Calculated properties

At the HSE06 ΔSCF on r2SCAN+rVV10 geometries level, a C atom (in C10H10Ni; bonded to H, 2 C and Ni; one of 8 alike) of reacted NiCp2 (inserted into a surface Si-Si bond) on Si(100)-(2×1), with one OH and one H on each dimer, and every OH on the same side of the row (coverage 0.85 per nm²) (remark: its lab check passed, but had no case like this; the surface is metastable, as it has a lower form; other products may be lower) shows a C 1s core ionization energy (relative to the vacuum level of the surface with no adsorbate, calibrated using one experimental peak) of 289.20 eV. At the r2SCAN ΔSCF on r2SCAN+rVV10 geometries level, a C atom (in C10H9Ru; bonded to H, 2 C and Ru; one of 9 alike) of the adsorbed product of the step RuCp2 → C10H9Ru* + H* (RuCp2 dissociates at a C-H bond of a ring) on Pt(111) slab with a p(2×2) array of O adatoms in threefold fcc positions (¼ monolayer) (areal coverage of 0.94 per square nanometer) (remark: its lab check passed, but had no case like this; the program warned about the relaxation's electronic state; the product may have lower forms) shows a C 1s binding energy (referenced to the Fermi level, calibrated to one measured line) of 284.88 eV. According to PBEsol ΔSCF on r2SCAN+rVV10 geometries, a C atom (in C8H22N2Si; bonded to 3 H and C; C-C 1.53 Å) of reacted SiH2(NHtBu)2 (turned into C8H23N2Si (with H from the slab, on Ru)) on Ru(0001), with a full layer of H in fcc hollows (coverage 0.63 per nm²) (remark: its lab check passed, but had no case like this; other products may be lower; the hole is probably overscreened in this small cell) has a C 1s binding energy (referenced to the Fermi level, calibrated to one measured line) of 284.68 eV. At the HSE06 ΔSCF on r2SCAN+rVV10 geometries level, a C atom (bonded to 3 H and In; one of 3 alike) of intact adsorbed InMe3 on AlN(10-10), with one OH on each top Al and one H on each top N (coverage 1.08 per nm²) (remark: its lab check passed, but had no case like this; the surface is metastable, as it has a lower form) shows a C 1s core ionization energy (relative to the vacuum level of the surface with no adsorbate, calibrated using one experimental peak) of 287.94 eV. According to HSE06 ΔSCF on r2SCAN+rVV10 geometries, a C atom (in C3H8O2V; bonded to 3 H and C; one of 2 alike) of the adsorbed product of the step O-VO(OiPr)2* → O-VHO(OiPr)* + Me2C=O (earlier: VO(OiPr)3 binds at O-H and loses OiPr as iPrOH) on α-cristobalite SiO2(101) with 4.9 single silanols per nm² (coverage 0.61 per nm²) (remark: its lab check passed, but had no case like this; the product may have lower forms) has a C 1s core ionization energy (relative to the vacuum level of the surface with no adsorbate, calibrated using one experimental peak) of 290.28 eV. According to r2SCAN ΔSCF on r2SCAN+rVV10 geometries, a C atom (bonded to 3 H and N; one of 2 alike) of intact adsorbed SiH3(NMe2) on a-HfO2 functionalized with OH at 6.7 groups/nm² (areal coverage of 0.84 per square nanometer) (remark: its lab check passed, but had no case like this; one small patch, and a learned potential made the glass) has a C 1s core ionization energy (relative to the vacuum level of the surface with no adsorbate, calibrated using one experimental peak) of 290.48 eV. According to HSE06 ΔSCF on r2SCAN+rVV10 geometries, a C atom (in a molecule with no bond to the surface; bonded to H, 2 C and Ru; C-C 1.42 to 1.43 Å, C-Ru 2.19 Å; one of 2 alike) of intact adsorbed tricarbonyl(1,3-cyclohexadiene)ruthenium on a-Al2O3 functionalized with OH at 7.2 groups/nm² (areal coverage of 0.90 per square nanometer) (remark: its lab check passed, but had no case like this; one small patch, and a learned potential made the glass; the surface is metastable, as it has a lower form) has a C 1s core ionization energy (relative to the vacuum level of the surface with no adsorbate, calibrated using one experimental peak) of 290.73 eV. At the r2SCAN ΔSCF on r2SCAN+rVV10 geometries level, a C atom (bonded to 3 H and N; C-N 1.50 Å) of intact adsorbed Sn(NMe2)4 on bare (0001)-oriented β-Si3N4 surface (areal coverage of 0.67 per square nanometer) (remark: its lab check passed, but had no case like this; the surface is metastable, as it has a lower form) shows a C 1s core ionization energy (relative to the vacuum level of the surface with no adsorbate, calibrated using one experimental peak) of 290.55 eV. At the HSE06 ΔSCF on r2SCAN+rVV10 geometries level, a C atom (in CH3Al; bonded to 3 H and Al) of the adsorbed product of the step AlMe2* → AlMe* + Me* (earlier: AlMe3 monomer dissociates at its bond to Me) on bare Ge(100), with buckled dimers (p(2×2)) (coverage 0.78 per nm²) (remark: its lab check passed, but had no case like this; the product may have lower forms) shows a C 1s core ionization energy (relative to the vacuum level of the surface with no adsorbate, calibrated using one experimental peak) of 288.23 eV. According to PBEsol ΔSCF on r2SCAN+rVV10 geometries, a C atom (bonded to O and W, and to 2 Ta of the surface; one of 2 alike) of intact adsorbed W(CO)6 on clean (100) facet of the cubic polymorph of TaN (distorted structure) (areal coverage of 0.65 per square nanometer) (remark: its lab check passed, but had no case like this; the thin slab distorts; the surface is metastable, as it has a lower form; a lower magnetic state wasn't used; the slab is probably too thin, so it may be 0.4 eV off) has a C 1s binding energy (referenced to the Fermi level, calibrated to one measured line) of 284.68 eV. At the r2SCAN ΔSCF on r2SCAN+rVV10 geometries level, a C atom (in C9H17HfN2; bonded to 3 H and N; C-N 1.45 Å; one of 3 alike) of reacted HfCp(NMe2)3 (split into C9H17HfN2 (on O) and C2H6N (on Sn)) on bare rutile SnO2(110) (coverage 0.78 per nm²) (remark: its lab check passed, but had no case like this; other products may be lower) shows a C 1s core ionization energy (relative to the vacuum level of the surface with no adsorbate, calibrated using one experimental peak) of 291.65 eV. At the HSE06 ΔSCF on r2SCAN+rVV10 geometries level, a C atom (in C7H18NSi, which has no bond to the surface; bonded to 3 H and Si; C-Si 1.86 Å) of reacted trimethyl(pyrrolidino)silane (turned into C7H18NSi (with H from the slab, with no bond to the surface)) on surface-hydroxylated anatase TiO2(001) (4.7 OH_t/nm²) (areal coverage of 0.78 per square nanometer) (remark: its lab check passed, but had no case like this; the real surface's full reconstruction is left out; other products may be lower) shows a C 1s core ionization energy (relative to the vacuum level of the surface with no adsorbate, calibrated using one experimental peak) of 291.10 eV. At the RPBE ΔSCF on r2SCAN+rVV10 geometries level, a C atom (bonded to 2 H, C and Al, and to W of the surface; C-C 1.53 Å, C-Al 1.99 Å, C-surface W 2.77 Å; one of 2 alike) of intact adsorbed AlEt3 on bare W(110) (coverage 0.88 per nm²) (remark: its lab check passed, but had no case like this; at best metastable, as a reacted form is lower) shows a C 1s binding energy (referenced to the Fermi level, calibrated to one measured line) of 283.60 eV. According to HSE06 ΔSCF on r2SCAN+rVV10 geometries, a C atom (in C4H10N; bonded to 2 H, N and C; one of 2 alike) of reacted Ta(NtBu)(NEt2)3 (split into C12H29N3Ta (on O and Zr) and C4H10N (on Zr)) on clean (-111) face of ZrO2 in the monoclinic phase (areal coverage of 0.56 per square nanometer) (remark: its lab check passed, but had no case like this; other products may be lower) has a C 1s core ionization energy (relative to the vacuum level of the surface with no adsorbate, calibrated using one experimental peak) of 290.18 eV. According to r2SCAN ΔSCF on r2SCAN+rVV10 geometries, a C atom (in C6H16N2Zr; bonded to 3 H and N; one of 2 alike) of the adsorbed product of the step O-H* + O-Zr(NEtMe)3* → (O)2Zr(NEtMe)2* + HNEtMe (earlier: Zr(NEtMe)4 binds at O-H and loses NEtMe as HNEtMe) on hydroxylated hexagonal La2O3(0001) surface at a coverage of 10.0 OH nm⁻² (areal coverage of 0.83 per square nanometer) (remark: its lab check passed, but had no case like this; one of several forms of this termination; the surface is metastable, as it has a lower form; the product may have lower forms; a little less sure, as it converged slowly) has a C 1s core ionization energy (relative to the vacuum level of the surface with no adsorbate, calibrated using one experimental peak) of 289.03 eV. At the r2SCAN ΔSCF on r2SCAN+rVV10 geometries level, a C atom (bonded to 3 H and N; one of 2 alike) of intact adsorbed SiMe3(NMe2) on bare Si0.5Ge0.5(100), with buckled dimers (p(2×2)) (coverage 0.82 per nm²) (remark: its lab check passed, but had no case like this; one random arrangement of the alloy) shows a C 1s core ionization energy (relative to the vacuum level of the surface with no adsorbate, calibrated using one experimental peak) of 291.05 eV. At the RPBE ΔSCF on r2SCAN+rVV10 geometries level, a C atom (bonded to 3 H and C; one of 2 alike) of intact adsorbed HNEt2 on bare Cu(111) (coverage 1.14 per nm²) (remark: its lab check passed, but had no case like this; the hole is probably overscreened in this small cell) shows a C 1s binding energy (referenced to the Fermi level, calibrated to one measured line) of 285.00 eV.